First-principles data

low-density amorphous InGaZnO4 (5.53 g/cm³), O atom (bonded to 2 In and 1 Ga; 3.10 Å from the defect) at an O vacancy (charge 0; the missing O was bonded to 1 In, 1 Ga and 2 Zn; nearest metals Ga at 1.6 Å, Zn at 1.8 Å, In at 2.2 Å, Zn at 2.6 Å and Ga at 3.5 Å) by r2SCAN meta-GGA (remark: such values missed their lab check; a learned potential made the glass) => ¹⁷O quadrupole coupling C_Q (eQV_zz/h) 5.10 MHz, quadrupolar asymmetry parameter ηQ 0.34